DFT-PBEsol gives Rb$_{2}$Pd$_{3}$S$_{4}$ in Fddd, orthorhombic a calculated bandgap of 1.24 eV.
B3LYP gives 3C-SiC in F$\bar{4}$3m, cubic (+2.4% shear strain between [001] and [110]) a calculated bandgap of 2.87 eV. When unstrained SiC (3C, F-43m) is measured, the band gap is 2.2 eV (298 K).
DFT-PBEsol gives Pt3Al in P4/mbm a calculated bandgap of 0.00 eV.
HSE06@PBE gives Ba$_{2}$ZrPbO$_{6}$ in P4/mmm, tetragonal a calculated bandgap of 1.63 eV.
DFT-HSE06 gives HfO$_{2}$ in P$\bar{3}$m1, trigonal a calculated bandgap of 6.15 eV. Experiment gives HfO2 (monoclinic, P21/c) a band gap of 5.8 eV.
DFT-HSE06 gives Mg$_{2}$GeSiO$_{6}$ in R3, rhombohedral a calculated bandgap of 6.26 eV.
PBE0@PBE gives β-Ge$_{3}$N$_{4}$ a calculated bandgap of 4.37 eV.
HSE06@PBE gives w-BN (+3% uniaxial strain along [0001]) a calculated bandgap of 6.50 eV. Experiment gives unstrained BN (phase not stated) a band gap of 6.4 eV (300 K, indirect).
DFT (LDA) gives Fe$_{2}$GaAs in P2$_{1}$, monoclinic a calculated bandgap of 0.00 eV.
HSE06@PBE predicts that Zr$_{2}$GeSiO$_{8}$ in P3, trigonal has a calculated bandgap of 6.30 eV.
PBE0@PBE predicts that PbAl$_{2}$ZrO$_{6}$ in R32, rhombohedral has a calculated bandgap of 4.38 eV.
HSE06@PBE gives CdSn2ZnO4 in P4mm (at 6 GPa) a calculated bandgap of 1.48 eV.
DFT-PBEsol gives W$_{4}$Mo$_{3}$ in C2/m, monoclinic (+1.5% uniaxial strain along [001]) a calculated bandgap of 0.00 eV.
DFT-PBEsol predicts that NbAg in P4/mmm, tetragonal has a calculated bandgap of 0.00 eV.
DFT-PBE predicts that CaPbTi2O6 in P4mm has a calculated bandgap of 2.19 eV.
WC gives an ultrathin sheet of BiSbS$_{3}$ a calculated bandgap of 0.73 eV.